Calculated properties

According to PBE, tetragonal Hf₂SnSrO₆ in P4/mmm, #123 (at 6 GPa) has a calculated min. direct gap of 3.091 eV.
According to rev-vdW-DF2, a sheet of NbWSe4 has an E_f of -0.6 eV per atom.